InCu₃Au₄Sn₄ [C2/m, monoclinic], (100) slab, t_film = 13.2 Å by PBEsol -> average DOS within approximately ±0.2 eV of the Fermi level 0.367 states/eV per atom
WMoS₃Se, neutral Se monovacancy (V_{Se}) in a sheet, 36-atom simulation cell, with respect to the elemental phases by HSE06 -> ΔEf 2.65 eV
Nb2V3Mo2 [R-3m], (10-11) surface, 3.7 Å film by r2SCAN -> average DOS within approximately ±0.2 eV of the Fermi level 1.188 states/eV per atom
InGa₄NAs₄ [Cm, monoclinic], (010) slab, t_film = 7.8 Å by HISS+SOC -> calculated minimum direct energy gap 2.061 eV
Ti₂ZnN MAX phase, Co substitutional on Zn (Co_{Zn}), 1 out of 8 by r2SCAN -> substitution energy 0.95 eV
LaPtGe₂ [Cmcm, orthorhombic], (001) slab, t_film = 6.6 Å by HISS -> work function Φ 3.91 eV
MnSnNi₆ [Fm-3m, cubic] by rSCAN (remark: doubtful: it includes the strain energy of another functional's geometry) -> ΔEf -0.14 eV per atom
Mg₂CdSc₆In₃ [C2/m, monoclinic] by LDA (remark: doubtful: it includes the strain energy of another functional's geometry) -> enthalpy of mixing ΔH_mix from the P4/mmm end members MgSc₂In and CdSc₂In 6.875 meV/atom